According to harmonic transition-state theory on r²SCAN+rVV10//rev-vdW-DF2, dissociation of adsorbed CH3CH(CH3)NH into CH3CH(CH3)N* and H* on Al-terminated θ-CuAl2(001) (remark: the same calculation in rev-vdW-DF2 missed its lab check on barriers) has a log10 of the forward rate constant in s⁻¹ (200 °C) of 0.2, a log10 of the forward rate constant in s⁻¹ (300 °C) of 2.5, a log10 of the forward rate constant in s⁻¹ (400 °C) of 4.1 and a log10 of the backward rate constant in s⁻¹ (300 °C, per site at unit coverages) of 0.9.
At the harmonic transition-state theory on optB88-vdW//rev-vdW-DF2 level, cleavage of hydrogen from surface-bound C2H4, with CH2CH and H both staying adsorbed, on Al3Ti(110) terminated by aluminum (remark: the same calculation in rev-vdW-DF2 missed its lab check on barriers) shows a log10 of the forward rate constant in s⁻¹ (200 °C) of 5.0, a log10 of the forward rate constant in s⁻¹ (300 °C) of 6.4, a log10 of the forward rate constant in s⁻¹ (400 °C) of 7.5, a log10 of the backward rate constant in s⁻¹ (300 °C, per site at unit coverages) of 6.9 and a log10 of the reaction probability per collision from the gas (300 °C) of -6.2.
At the harmonic transition-state theory on rev-vdW-DF2 level, CH2OH(ads) → CH2(ads) + OH(ads) on C49-TiSi2(021) (Si termination, a < c < b) (remark: this method missed its lab check on barriers; the surface itself rearranges) shows a log10 of the forward rate constant in s⁻¹ (200 °C) of 3.8, a log10 of the forward rate constant in s⁻¹ (300 °C) of 5.5, a log10 of the forward rate constant in s⁻¹ (400 °C) of 6.7 and a log10 of the backward rate constant in s⁻¹ (300 °C, per site at unit coverages) of -6.1.
At the harmonic transition-state theory on optB88-vdW//rev-vdW-DF2 level, the reaction IrCp(CO)* → Ir(Cp)* + CO* on Ir(211) (remark: the same calculation in rev-vdW-DF2 missed its lab check on barriers) shows a log10 of the forward rate constant in s⁻¹ (200 °C) of 7.2, a log10 of the forward rate constant in s⁻¹ (300 °C) of 8.3, a log10 of the forward rate constant in s⁻¹ (400 °C) of 9.0 and a log10 of the backward rate constant in s⁻¹ (300 °C, per site at unit coverages) of 3.3.
At the harmonic transition-state theory on RPBE//rev-vdW-DF2 level, the reaction Ni(iPr-amd)2* → Ni(CH3CH(CH3)NC(CH3)NC(CH3)CH3)(iPr-amd)* + H* on Al/Ni-terminated NiAl(110) (iPr-amd: N,N'-diisopropylacetamidinate) (remark: the reactant is unbound in this method, so this means little) shows a log10 of the forward rate constant in s⁻¹ (200 °C) of 2.5, a log10 of the forward rate constant in s⁻¹ (300 °C) of 4.5 and a log10 of the forward rate constant in s⁻¹ (400 °C) of 5.9.
At the harmonic transition-state theory on RPBE//rev-vdW-DF2 level, the dissociation of adsorbed Mo(NH)Cl2 into adsorbed MoNCl2 and H on Mo/N-terminated β-Mo2N(001) (remark: the barrier may be too low, as DFT didn't follow the whole path) shows a log10 of the forward rate constant in s⁻¹ (200 °C) of 4.4, a log10 of the forward rate constant in s⁻¹ (300 °C) of 5.8, a log10 of the forward rate constant in s⁻¹ (400 °C) of 6.8 and a log10 of the backward rate constant in s⁻¹ (300 °C, per site at unit coverages) of 3.6.
At the harmonic transition-state theory on RPBE//rev-vdW-DF2 level, the reaction RuCl2(CO)3* + Si* → RuCl(CO)3* + SiCl* on Ru/Si-terminated CsCl-type RuSi(110) shows a log10 of the forward rate constant in s⁻¹ (200 °C, per site at unit coverages) of 8.5, a log10 of the forward rate constant in s⁻¹ (300 °C, per site at unit coverages) of 9.2, a log10 of the forward rate constant in s⁻¹ (400 °C, per site at unit coverages) of 9.7 and a log10 of the backward rate constant in s⁻¹ (300 °C, per site at unit coverages) of -1.6.
At the harmonic transition-state theory on rev-vdW-DF2 level, the reaction SiH2F* → SiH2* + F* on Si-terminated tetragonal MoSi2(112) (remark: this method missed its lab check on barriers) shows a log10 of the forward rate constant in s⁻¹ (200 °C) of 4.8, a log10 of the forward rate constant in s⁻¹ (300 °C) of 6.1, a log10 of the forward rate constant in s⁻¹ (400 °C) of 6.9 and a log10 of the backward rate constant in s⁻¹ (300 °C, per site at unit coverages) of 2.5.
According to harmonic transition-state theory on optB88-vdW//rev-vdW-DF2, CH3C(CH)NCCHN(ads) → CH3C(CH)NC(ads) + HCN(ads) on mixed-terminated (Co/Si) CoSi(100) (remark: the same calculation in rev-vdW-DF2 missed its lab check on barriers) has a log10 of the forward rate constant in s⁻¹ (200 °C) of 1.4, a log10 of the forward rate constant in s⁻¹ (300 °C) of 3.5, a log10 of the forward rate constant in s⁻¹ (400 °C) of 5.1 and a log10 of the backward rate constant in s⁻¹ (300 °C, per site at unit coverages) of 3.6.
At the harmonic transition-state theory on RPBE//rev-vdW-DF2 level, cleavage of nitrogen from surface-bound CH2N, with CH2 and N both staying adsorbed, on RuAl(100) terminated by aluminum shows a log10 of the forward rate constant in s⁻¹ (200 °C) of -6.7, a log10 of the forward rate constant in s⁻¹ (300 °C) of -3.3, a log10 of the forward rate constant in s⁻¹ (400 °C) of -0.9 and a log10 of the backward rate constant in s⁻¹ (300 °C, per site at unit coverages) of -1.3.
At the harmonic transition-state theory on r²SCAN+rVV10//rev-vdW-DF2 level, the elementary step MoO(CH3)Cl* + * → Mo(CH3)Cl* + O* on Mo(110) (remark: the same calculation in rev-vdW-DF2 missed its lab check on barriers) shows a log10 of the forward rate constant in s⁻¹ (200 °C) of 10.0, a log10 of the forward rate constant in s⁻¹ (300 °C) of 10.6, a log10 of the forward rate constant in s⁻¹ (400 °C) of 11.0 and a log10 of the backward rate constant in s⁻¹ (300 °C, per site at unit coverages) of 4.5.
At the harmonic transition-state theory on r²SCAN+rVV10//rev-vdW-DF2 level, the reaction Ti(CH3)(Cp)* → Ti(Cp)* + CH3* on N/Ti-terminated TiN(100) (remark: the same calculation in rev-vdW-DF2 missed its lab check on barriers; the saddle has no imaginary mode on a rigid slab) shows a log10 of the forward rate constant in s⁻¹ (200 °C) of -0.2, a log10 of the forward rate constant in s⁻¹ (300 °C) of 2.2, a log10 of the forward rate constant in s⁻¹ (400 °C) of 3.8 and a log10 of the backward rate constant in s⁻¹ (300 °C, per site at unit coverages) of 10.1.
According to harmonic transition-state theory on r²SCAN+rVV10//rev-vdW-DF2, the reaction O2* → 2 O* on Ru(0001) precovered with 1.3 chd per nm² (1.59 nm² cell, chd: 1,3-cyclohexadiene) (remark: the same calculation in rev-vdW-DF2 missed its lab check on clean surfaces' barriers; an adsorbed state may be short-lived; the search may have missed a lower arrangement of the layer; the saddle is mainly another motion than the bond's breaking) has a log10 of the forward rate constant in s⁻¹ (200 °C) of 12.6, a log10 of the forward rate constant in s⁻¹ (300 °C) of 12.6 and a log10 of the forward rate constant in s⁻¹ (400 °C) of 12.6.
According to harmonic transition-state theory on r²SCAN+rVV10//rev-vdW-DF2, cyclo[CH(SiCl)CHCHCHCH]* -> (Cp)* + SiCl* on Si-terminated Mo3Si(110) (remark: the same calculation in rev-vdW-DF2 missed its lab check on barriers; the barrier may be far too high, as the path may not begin at the reactant's lowest pose) has a log10 of the forward rate constant in s⁻¹ (200 °C) of 4.8, a log10 of the forward rate constant in s⁻¹ (300 °C) of 6.4, a log10 of the forward rate constant in s⁻¹ (400 °C) of 7.6 and a log10 of the backward rate constant in s⁻¹ (300 °C, per site at unit coverages) of 6.1.
At the harmonic transition-state theory on RPBE//rev-vdW-DF2 level, the reaction Zn(C2H5)(hfac)* → Zn(C2H5)* + hfac* on Cu(111) (hfac: hexafluoroacetylacetonate) (remark: the reactant is unbound in this method, so this means little) shows a log10 of the forward rate constant in s⁻¹ (200 °C) of 10.4, a log10 of the forward rate constant in s⁻¹ (300 °C) of 10.8 and a log10 of the forward rate constant in s⁻¹ (400 °C) of 11.1.
According to harmonic transition-state theory on optB88-vdW//rev-vdW-DF2, cleavage of hydrogen from surface-bound CH3CH2C, with CH3CHC and H both staying adsorbed, on Al3Ta(110) terminated by aluminum (remark: the same calculation in rev-vdW-DF2 missed its lab check on barriers) has a log10 of the forward rate constant in s⁻¹ (200 °C) of 2.0, a log10 of the forward rate constant in s⁻¹ (300 °C) of 3.9, a log10 of the forward rate constant in s⁻¹ (400 °C) of 5.2 and a log10 of the backward rate constant in s⁻¹ (300 °C, per site at unit coverages) of 6.7.
At the harmonic transition-state theory on r²SCAN+rVV10//rev-vdW-DF2 level, the reaction SiCl2F* → SiCl2* + F* on Si-terminated TaSi2(10-12) (remark: the same calculation in rev-vdW-DF2 missed its lab check on barriers; the saddle has no imaginary mode on a rigid slab) shows a log10 of the forward rate constant in s⁻¹ (200 °C) of 10.0, a log10 of the forward rate constant in s⁻¹ (300 °C) of 10.5 and a log10 of the forward rate constant in s⁻¹ (400 °C) of 10.8.
At the harmonic transition-state theory on r²SCAN+rVV10//rev-vdW-DF2 level, the transfer of N(CH3)2 from adsorbed Al(N(CH3)2)I to the Al-terminated γ-TiAl(110) surface to leave adsorbed AlI (remark: the same calculation in rev-vdW-DF2 missed its lab check on barriers; the slab's lower magnetic state isn't used) shows a log10 of the forward rate constant in s⁻¹ (200 °C) of 2.6, a log10 of the forward rate constant in s⁻¹ (300 °C) of 4.4, a log10 of the forward rate constant in s⁻¹ (400 °C) of 5.8 and a log10 of the backward rate constant in s⁻¹ (300 °C, per site at unit coverages) of 8.4.
At the harmonic transition-state theory on optB88-vdW//rev-vdW-DF2 level, CH3CCHCCH(ads) → CH3CCHC(ads) + CH(ads) on mixed-terminated (Ni/Si) NiSi(111) (remark: the same calculation in rev-vdW-DF2 missed its lab check on barriers) shows a log10 of the forward rate constant in s⁻¹ (200 °C) of -3.8, a log10 of the forward rate constant in s⁻¹ (300 °C) of -0.8, a log10 of the forward rate constant in s⁻¹ (400 °C) of 1.3 and a log10 of the backward rate constant in s⁻¹ (300 °C, per site at unit coverages) of 1.1.
At the harmonic transition-state theory on rev-vdW-DF2 level, F atom transfer from adsorbed WOF4 to the Si-terminated (112) surface of tetragonal WSi2, leaving WOF3* (remark: this method missed its lab check on barriers; the saddle is mainly another motion than the bond's breaking) shows a log10 of the forward rate constant in s⁻¹ (200 °C) of 12.1, a log10 of the forward rate constant in s⁻¹ (300 °C) of 12.1, a log10 of the forward rate constant in s⁻¹ (400 °C) of 12.1, a log10 of the backward rate constant in s⁻¹ (300 °C, per site at unit coverages) of -7.9 and a log10 of the reaction probability per collision from the gas (300 °C) of -0.1.
According to harmonic transition-state theory on rev-vdW-DF2, the reaction Rh(acac)(CO)* → Rh(acac)* + CO* on Si-terminated MnP-type RhSi(011) (axes b < a < c) (acac: acetylacetonate) (remark: this method missed its lab check on barriers) has a log10 of the forward rate constant in s⁻¹ (200 °C) of 1.9, a log10 of the forward rate constant in s⁻¹ (300 °C) of 3.7, a log10 of the forward rate constant in s⁻¹ (400 °C) of 4.9 and a log10 of the backward rate constant in s⁻¹ (300 °C, per site at unit coverages) of 4.8.
According to harmonic transition-state theory on rev-vdW-DF2, cleavage of iodine from surface-bound SiH2I, with SiH2 and I both staying adsorbed, on CoSi2(111) terminated by silicon (remark: this method missed its lab check on barriers) has a log10 of the forward rate constant in s⁻¹ (200 °C) of 12.0, a log10 of the forward rate constant in s⁻¹ (300 °C) of 12.1, a log10 of the forward rate constant in s⁻¹ (400 °C) of 12.1 and a log10 of the backward rate constant in s⁻¹ (300 °C, per site at unit coverages) of 8.5.
At the harmonic transition-state theory on optB88-vdW//rev-vdW-DF2 level, the reaction CHNH* → HCN* + H* on Si-terminated TiSi(210) (axes b < c < a) (remark: the same calculation in rev-vdW-DF2 missed its lab check on barriers) shows a log10 of the forward rate constant in s⁻¹ (200 °C) of 1.0, a log10 of the forward rate constant in s⁻¹ (300 °C) of 3.2, a log10 of the forward rate constant in s⁻¹ (400 °C) of 4.7 and a log10 of the backward rate constant in s⁻¹ (300 °C, per site at unit coverages) of 2.7.
According to harmonic transition-state theory on optB88-vdW//rev-vdW-DF2, IrCl(ad) → Ir(ad) + Cl(ad) on IrSi(011) (Si termination, b < a < c) (remark: the same calculation in rev-vdW-DF2 missed its lab check on barriers) has a log10 of the forward rate constant in s⁻¹ (200 °C) of 8.6, a log10 of the forward rate constant in s⁻¹ (300 °C) of 9.3, a log10 of the forward rate constant in s⁻¹ (400 °C) of 9.7 and a log10 of the backward rate constant in s⁻¹ (300 °C, per site at unit coverages) of 9.9.
At the harmonic transition-state theory on optB88-vdW//rev-vdW-DF2 level, the elementary step CO2* → CO* + O* on O-covered Rh(211) with 15.0 preadsorbed O atoms per nm² (1.07 nm² cell) (remark: the same calculation in rev-vdW-DF2 missed its lab check on clean surfaces' barriers; the surface itself rearranges; the barrier may be too high, as the path starts above the reactants' lowest state; the layer rearranges into a higher form than its reference, and a lower one may exist; the search may have missed a lower arrangement of the layer) shows a log10 of the forward rate constant in s⁻¹ (200 °C) of -17.3, a log10 of the forward rate constant in s⁻¹ (300 °C) of -12.5 and a log10 of the forward rate constant in s⁻¹ (400 °C) of -9.1.
At the harmonic transition-state theory on optB88-vdW//rev-vdW-DF2 level, the elementary step CH2CHC(O)CHCCHC* + * → CHCHC(O)CHCCHC* + H* on Ni(111) (remark: the same calculation in rev-vdW-DF2 missed its lab check on barriers) shows a log10 of the forward rate constant in s⁻¹ (200 °C) of 4.0, a log10 of the forward rate constant in s⁻¹ (300 °C) of 5.6, a log10 of the forward rate constant in s⁻¹ (400 °C) of 6.7 and a log10 of the backward rate constant in s⁻¹ (300 °C, per site at unit coverages) of 6.5.
At the harmonic transition-state theory on RPBE//rev-vdW-DF2 level, the reaction cyclo[CH2CH2CH2CHCH]* → cyclo[CH2CH2CHCHCH]* + H* on Co(0001) (remark: the reactant is unbound in this method, so this means little) shows a log10 of the forward rate constant in s⁻¹ (200 °C) of 7.7, a log10 of the forward rate constant in s⁻¹ (300 °C) of 8.6 and a log10 of the forward rate constant in s⁻¹ (400 °C) of 9.3.
According to harmonic transition-state theory on RPBE//rev-vdW-DF2, the reaction NH* + O* → OH* + N* on Ni-terminated δ-Ni2Si(100) (axes b < a < c) has a log10 of the forward rate constant in s⁻¹ (200 °C, per site at unit coverages) of 4.7, a log10 of the forward rate constant in s⁻¹ (300 °C, per site at unit coverages) of 6.1, a log10 of the forward rate constant in s⁻¹ (400 °C, per site at unit coverages) of 7.1 and a log10 of the backward rate constant in s⁻¹ (300 °C, per site at unit coverages) of 10.4.
According to harmonic transition-state theory on optB88-vdW//rev-vdW-DF2, the elementary step Si3H8* + * → SiH3SiH2* + SiH3* on Si-terminated NiSi2(111) (remark: the same calculation in rev-vdW-DF2 missed its lab check on barriers) has a log10 of the forward rate constant in s⁻¹ (200 °C) of 2.4, a log10 of the forward rate constant in s⁻¹ (300 °C) of 4.1, a log10 of the forward rate constant in s⁻¹ (400 °C) of 5.3, a log10 of the backward rate constant in s⁻¹ (300 °C, per site at unit coverages) of -4.5 and a log10 of the reaction probability per collision from the gas (300 °C) of -7.2.
At the harmonic transition-state theory on optB88-vdW//rev-vdW-DF2 level, the surface reaction CHNH_ads → CNH_ads + H_ads on HfN(100), Hf/N termination (remark: the same calculation in rev-vdW-DF2 missed its lab check on barriers; the program warned about an electronic state) shows a log10 of the forward rate constant in s⁻¹ (200 °C) of 2.0, a log10 of the forward rate constant in s⁻¹ (300 °C) of 3.9, a log10 of the forward rate constant in s⁻¹ (400 °C) of 5.3 and a log10 of the backward rate constant in s⁻¹ (300 °C, per site at unit coverages) of 6.5.